Formula; Method; Remark; Segregation energy relative to the same defect in bulk TaN (negative = favourable) [eV]
diffusion of the F interstitial or interstitialcy along the (10-12) twin boundary in WC-type TaN; RPBE; not checked against measurements; -3.17